Pb3Se2Te (P21/m), (010)-oriented surface, 4.4 Å film | PBE (remark: doubtful: it includes the strain energy of another functional's geometry) | surface formation energy: 0.2 J/m2